DFT results

DFT (r2SCAN) gives Sc4P2SbAsO16 in #71 a hole conductivity effective mass (directional harmonic mean) of 1.969 m_0 and an excess enthalpy over a mechanical mixture of Cmmm Sc2PSbO8 and Cmmm Sc2PAsO8 of 3.743 meV/atom. DFT (r2SCAN) predicts that Cu4Cd2TiSnSe4Te4 in #38 (remark: doubtful) has a hole conductivity effective mass (directional harmonic mean) of 0.373 m_0. DFT (r2SCAN) gives MgMnF4 in #15 (remark: doubtful) a hole conductivity effective mass (directional harmonic mean) of 5.020 m_0. DFT (r2SCAN) predicts that MgPb3S4 in #166 has a hole conductivity effective mass (directional harmonic mean) of 0.213 m_0. DFT (r2SCAN) predicts that ordered Mg0.25Zn0.75CN2 in #5 (remark: doubtful) has a hole conductivity effective mass (directional harmonic mean) of 1.461 m_0. r2SCAN+rVV10 predicts that CaPb2Br6 in #12 (remark: doubtful) has a hole conductivity effective mass (directional harmonic mean) of 1.509 m_0. hybrid DFT (HSE06) gives SnBiSe in #156 (remark: doubtful: the gap is so narrow that the bands may be inverted) a hole conductivity effective mass (directional harmonic mean) of 0.198 m_0. DFT-PBEsol predicts that ordered FeTe0.25Se0.75S in #8 (remark: doubtful: the gap is so narrow that the bands may be inverted) has a hole conductivity effective mass (directional harmonic mean) of 0.672 m_0. DFT (r2SCAN) gives ordered AuRhGeSe2.5S1.5 in #8 a hole conductivity effective mass (directional harmonic mean) of 0.451 m_0 and an excess enthalpy over a mechanical mixture of Imma AuRhGeS4 and Imma AuRhGeSe4 of 5.914 meV/atom. DFT (LDA) gives YSc2Al2N5 in C2/m a hole conductivity effective mass (directional harmonic mean) of 0.458 m_0. OFR2 predicts that scrutinyite-type tin dioxide (remark: doubtful) has a hole conductivity effective mass (directional harmonic mean) of 2.242 m_0. HSE06+D3 gives a 2D sheet of ordered GaTe0.5Se0.5 in #62 (1-layer slab) (remark: doubtful) a hole conductivity effective mass (directional harmonic mean) of 2.629 m_0. r2SCAN+D3(BJ) predicts that ordered ZnTe0.25Se0.75 in #166 has a hole conductivity effective mass (directional harmonic mean) of 0.391 m_0 and an excess enthalpy over a mechanical mixture of R-3m ZnTe and R-3m ZnSe of 7.125 meV/atom. DFT-PBEsol predicts that YScCu2O2Te2 in #99 (remark: doubtful) has a hole conductivity effective mass (directional harmonic mean) of 0.425 m_0. DFT (r2SCAN) predicts that andalusite-type Al2GeO5 has a hole conductivity effective mass (directional harmonic mean) of 2.785 m_0 and an optical transition energy (median) of 12.64 eV. DFT-PBEsol predicts that ordered Na2Al0.5Ga0.5F5 in #12 (remark: doubtful: it relaxed to a cell whose proportions differ from the given one's by over 8%) has a hole conductivity effective mass (directional harmonic mean) of 3.852 m_0 and an excess enthalpy over a mechanical mixture of Immm Na2AlF5 and Immm Na2GaF5 of 0.524 meV/atom. hybrid DFT (HSE06) gives Ag3VSe4 in #215 a hole conductivity effective mass (directional harmonic mean) of 0.632 m_0. r2SCAN+rVV10 gives a 2D sheet of NiC4N2H8O4 in #12 (1-layer slab) (remark: doubtful) a hole conductivity effective mass (directional harmonic mean) of 1.106 m_0. DFT (r2SCAN) gives InAl2B2As5 in Cm a hole conductivity effective mass (directional harmonic mean) of 0.342 m_0. DFT-PBEsol gives ordered Mg0.75Cd0.25Se in #215 a hole conductivity effective mass (directional harmonic mean) of 0.415 m_0 and an excess enthalpy over a mechanical mixture of F-43m CdSe and F-43m MgSe of 1.108 meV/atom. r2SCAN+D3(BJ)-ATM gives Zn6S5Te in #5 a hole conductivity effective mass (directional harmonic mean) of 0.398 m_0. SOGGA predicts that wolframite-type GaTaO4 in P2/c (remark: doubtful) has a hole conductivity effective mass (directional harmonic mean) of 2.075 m_0. DFT (r2SCAN) gives ordered CuAlS0.5Te1.5 in #5 a hole conductivity effective mass (directional harmonic mean) of 0.357 m_0, an isotropic shear modulus μ (Hill approximation) of 29.41 GPa, a polycrystalline Young's modulus (Hill) of 76.17 GPa, a ν_VRH of 0.295, a polycrystalline P-wave velocity of 4.505 km s⁻¹ and a polycrystalline transverse sound velocity of 2.430 km s⁻¹. DFT (r2SCAN) predicts that ordered Ga0.4Al0.6N in #44 (remark: doubtful) has a hole conductivity effective mass (directional harmonic mean) of 0.878 m_0.